With DFT (PBEsol), we obtain for Ga₅P₄Sb (I4̄m2, No. 119) a volume of 21.6 Å³/atom. With hybrid DFT (HSE06), we obtain for Sr2CoZnO2Se2 (P3m1) (-1.5% uniaxial strain along [11-20]) (remark: not the ground state) a volume of 20.6 Å³/atom. Calculations on Ti₂CN₄ (P3̄m1, No. 164) with DFT (r2SCAN) (remark: without LO-TO splitting) yield a highest zone-center phonon of 2130 cm-1. With DFT (PBEsol), we obtain for InGa₂Al₃As₆ (Pmm2, No. 25) a lowest optical phonon at the zone centre (negative if imaginary) of 49.69 cm⁻¹, a mean lattice thermal conductivity at 300 K of 17.84 W/(m K) and a mean lattice thermal conductivity at 300 K with a single isotope of each element of 17.93 W/(m K).